tungsten chromium oxide WCrO4 (Cmmm) | LAK (remark: doubtful) | mean density of states in a window of roughly ±0.4 eV centred on E_F 0.143 states/eV per atom
BaPbSn2O6 (Pmm2) | MACE-MPA-0+D3(BJ) (machine-learned potential) | E_f -2.05 eV per atom
strontium lead aluminum telluride SrPbAl4Te8 (P422) | PBE (remark: doubtful) | hole effective mass (harmonic mean over directions) 0.621 mₑ
Hf4TiCN4 (R3m), biaxial ε_∥ = -1.5%, (0001) plane | MACE-MPA-0 (machine-learned potential) | volume per atom 11.2 Å³ per atom
scandium indium aluminum nitride Sc2InAlN4 (P2/m) | WC | electron band mass 0.50 mₑ
Ir-Co compound IrCo2 (C2/c), biaxial ε_∥ = -2.25%, (001) plane | PBE | near-E_F spin polarization 5.52 % | maximum site-projected spin moment 1.415 Bohr magnetons | mean in-plane stress (negative in compression) -11.57 GPa
Fe3Co2Pt (P-3m1) | MACE-MPA-0 (machine-learned potential) | frequency of the lowest Γ-point optical mode (negative values denote imaginary frequencies) 118.6 cm-1
Sn3Ge5S3Se5, sheet | PBE | hole effective mass (harmonic mean over directions) 0.357 mₑ
yttrium scandium aluminum nitride YSc2AlN4 (I4/mmm) | PET-OMat-S (machine-learned potential) | volume per atom 11.8 Å³ per atom
YNbO2Se2 (P-4m2) | SevenNet-l3i5 (machine-learned potential) (remark: doubtful: it relaxed to a cell whose proportions differ from the given one's by over 8%) | E_f -1.30 eV per atom
CaHgOS (P6_3mc), biaxial ε_∥ = -0.8%, (0001) plane | PBEsol | volume per atom 19.2 Å³ per atom
Zn2SeTe (R3m) | Stillinger-Weber (force field) | compression modulus 78 GPa
ordered Al2Se1.5Te1.5 (P2/m), biaxial ε_∥ = -1.5%, (001) plane | LDA | mean density of states in a window of roughly ±0.2 eV centred on E_F 0.180 states/eV per atom
α-Ti, biaxial ε_∥ = +1%, (0001) plane | PBE (remark: without LO-TO splitting) | highest phonon wavenumber at q = 0 (without LO–TO splitting) 189 cm-1
Sr2H2ClBr (P4mm), 16 GPa | PBE+D2 | mean electronic dielectric constant ε_∞ 4.349 | long-wavelength refractive index n_∞ averaged over polarisation directions 2.086 | refractive index difference n_e − n_o 0.014
KCoF3 (P4/mmm), at 6 GPa | r2SCAN (remark: doubtful: the run may have ended in a false, metastable or unconverged electronic or spin state) | calculated E_gap 0.00 eV